Relaxed structures from a DFT study of Sn on In's site next to a vacancy of As in InGaAs2 (P-4m2); In and Ga in alternate (001) planes (the real alloy is mostly random)

They can include metastable forms, forms that only their symmetry keeps from distorting, and reference structures, such as a clean host or a free molecule. Many lattices were held, and may come from another functional. Learned potentials proposed many of the starting structures, and made any amorphous part.

A supercell with the defect (107 As, 54 Ga, 53 In and 1 Sn atoms), relaxed in r2SCAN:
215
Lattice="12.459 -12.459 0 12.459 12.459 0 0 0 17.7673" pbc="T T T"
In 12.456 -4.257 0.03
In 8.306 -4.169 0.015
In 16.605 -4.158 0.006
In 20.762 -4.128 0.001
In 12.466 -0.031 0.008
Sn 12.555 -12.063 0.085
In 12.088 -8.9 0.557
As 12.482 10.528 1.501
As 12.448 -6.386 1.595
As 8.324 -6.242 1.614
As 16.615 -6.241 1.608
As 4.182 -2.092 1.594
As 8.317 -2.073 1.605
As 12.461 -2.127 1.602
As 16.614 -2.076 1.607
As 20.777 -2.043 1.597
As 4.261 2.067 1.552
As 8.343 2.083 1.593
As 12.46 2.077 1.591
As 16.59 2.079 1.601
As 20.712 2.117 1.589
As 8.307 6.248 1.604
As 16.615 6.228 1.606
As 12.46 6.277 1.589
Ga 10.484 -10.062 2.669
Ga 14.52 -6.221 2.921
Ga 2.084 -2.079 2.888
Ga 18.699 -2.071 2.949
Ga 22.88 -1.968 2.918
Ga 14.533 6.235 2.948
Ga 10.39 6.272 2.948
Ga 6.245 -6.235 2.951
Ga 10.414 -6.176 2.989
Ga 6.251 -2.085 2.963
Ga 10.392 -2.053 2.964
Ga 14.534 -2.086 2.958
Ga 6.308 2.069 2.975
Ga 10.404 2.097 2.965
Ga 14.523 2.073 2.957
Ga 18.662 2.077 2.953
Ga 6.234 6.233 2.957
Ga 2.548 2.068 3.234
As 22.912 0.21 4.121
As 14.528 -8.293 4.331
As 10.354 -8.232 4.343
As 6.235 -4.159 4.313
As 14.533 -4.165 4.313
As 10.376 -4.107 4.331
As 18.697 -4.148 4.308
As 2.08 -0.031 4.324
As 6.251 -0.007 4.322
As 10.397 0.023 4.319
As 14.544 -0.005 4.314
As 18.7 0.004 4.306
As 6.24 4.153 4.315
As 10.388 4.187 4.306
As 14.529 4.158 4.307
As 18.68 4.153 4.313
As 14.523 8.328 4.287
As 10.398 8.382 4.268
In 20.851 0.066 5.812
In 12.422 -8.311 5.94
In 8.3 -4.142 5.936
In 12.459 -4.141 5.925
In 16.617 -4.145 5.909
In 20.788 -4.114 5.899
In 4.191 -0.008 5.949
In 8.328 0.008 5.938
In 12.474 0.004 5.931
In 16.628 0.001 5.922
In 24.858 0.051 5.881
In 8.32 4.176 5.926
In 12.458 4.169 5.92
In 16.605 4.162 5.916
In 20.741 4.17 5.94
In 12.449 8.33 5.903
In 16.604 8.311 5.898
In 4.183 4.166 5.951
As 12.459 -10.38 7.542
As 8.304 -6.215 7.544
As 12.466 -6.221 7.531
As 16.612 -6.209 7.539
As 4.156 -2.09 7.538
As 8.311 -2.068 7.547
As 12.464 -2.074 7.542
As 16.611 -2.077 7.529
As 20.784 -2.015 7.475
As 4.155 2.079 7.54
As 8.31 2.094 7.532
As 12.459 2.089 7.528
As 16.612 2.082 7.525
As 20.772 2.074 7.516
As 16.61 6.241 7.523
As 8.31 6.264 7.515
As 12.456 6.252 7.517
As 12.451 10.422 7.492
Ga 6.228 -6.227 8.887
Ga 10.387 -6.235 8.891
Ga 14.532 -6.235 8.896
Ga 18.698 -6.216 8.887
Ga 2.061 -2.058 8.869
Ga 6.238 -2.073 8.903
Ga 10.389 -2.084 8.901
Ga 14.539 -2.085 8.896
Ga 18.7 -2.066 8.862
Ga 22.837 -2.061 8.858
Ga 2.077 2.079 8.897
Ga 6.237 2.082 8.896
Ga 10.386 2.078 8.887
Ga 14.536 2.075 8.881
Ga 18.692 2.066 8.875
Ga 22.833 2.078 8.889
Ga 10.38 6.239 8.874
Ga 14.531 6.236 8.871
As 10.385 -8.31 10.246
As 6.242 -4.159 10.25
As 18.68 -4.144 10.248
As 2.07 0.003 10.244
As 10.382 -0.001 10.243
As 14.532 -0.003 10.239
As 18.687 -0.006 10.236
As 22.841 0 10.238
As 18.696 4.145 10.234
As 6.226 4.164 10.244
As 10.38 4.16 10.232
As 14.533 4.156 10.229
As 10.37 8.32 10.219
As 14.523 8.317 10.216
As 14.534 -8.308 10.254
As 10.393 -4.165 10.256
As 14.538 -4.164 10.257
As 6.223 0.008 10.254
In 20.765 -4.142 11.848
In 16.608 -0.02 11.846
In 20.764 -0.005 11.845
In 12.457 4.149 11.839
In 16.612 4.144 11.833
In 8.307 4.157 11.847
In 12.445 8.305 11.823
In 16.603 8.309 11.821
In 12.452 -12.446 11.858
In 12.454 -8.331 11.868
In 16.611 -8.301 11.867
In 8.319 -4.185 11.87
In 12.466 -4.185 11.876
In 16.599 -4.192 11.886
In 4.14 0.017 11.864
In 8.307 -0.005 11.857
In 12.458 -0.014 11.854
In 20.767 4.142 11.858
As 4.168 -2.084 13.437
As 16.601 2.065 13.444
As 12.446 6.23 13.44
As 16.599 6.232 13.429
As 12.462 10.372 13.438
As 12.455 -10.392 13.486
As 8.326 -6.26 13.492
As 12.454 -6.265 13.49
As 16.548 -6.268 13.527
As 8.319 -2.09 13.457
As 12.463 -2.093 13.461
As 16.612 -2.093 13.463
As 20.776 -2.071 13.465
As 4.124 2.088 13.481
As 8.299 2.078 13.457
As 12.451 2.071 13.451
As 20.765 2.063 13.462
As 8.288 6.234 13.453
Ga 18.666 -6.241 14.812
Ga 6.238 -2.089 14.8
Ga 10.391 -2.103 14.819
Ga 14.533 -2.114 14.819
Ga 18.693 -2.084 14.81
Ga 6.215 2.079 14.804
Ga 10.377 2.065 14.809
Ga 14.527 2.054 14.805
Ga 18.678 2.068 14.796
Ga 22.829 2.06 14.841
Ga 10.371 6.219 14.801
Ga 14.526 6.206 14.79
Ga 18.673 6.228 14.787
Ga 14.546 10.331 14.773
Ga 10.404 10.371 14.816
Ga 14.521 -10.365 14.881
Ga 14.458 -6.357 14.943
Ga 10.407 -6.288 14.875
As 2.06 -0.065 16.125
As 6.232 -0.004 16.149
As 18.634 4.158 16.129
As 14.544 8.278 16.145
As 6.24 -4.161 16.155
As 10.387 -4.181 16.181
As 14.521 -4.199 16.18
As 18.684 -4.159 16.164
As 10.391 -0.016 16.161
As 14.542 -0.026 16.163
As 18.709 -0.002 16.157
As 22.924 -0.021 16.203
As 6.185 4.147 16.173
As 10.357 4.147 16.159
As 14.508 4.138 16.152
As 10.378 8.295 16.158
As 10.418 -8.374 16.255
As 14.26 -8.425 16.409
In 16.514 -8.285 17.726
In 4.139 -0.047 17.73
In 20.705 4.162 17.721
In 16.621 8.288 17.75
In 12.466 8.368 17.742
In 8.308 -0.004 17.758
In 16.627 -0.002 17.763
In 20.795 0.036 17.758
In 8.275 4.171 17.764
In 12.436 4.175 17.765
In 16.581 4.154 17.76
